First-principles data

Compound & Symmetry & Method & Remark & Result \\
\hline
Zr3ZnS & Cmcm & r²SCAN & metallic, and in good metals electrons carry most of the heat & bulk over shear modulus 3.00; longitudinal sound speed 5.29 km/s; transverse sound speed 2.54 km/s; mean sound speed 2.86 km/s; Debye temperature 315 K; minimum lattice thermal conductivity 0.79 W/(m K) \\
Sc3Pt12Al & P4/mmm, tetragonal & r²SCAN & - & formation energy -1.02 eV/atom \\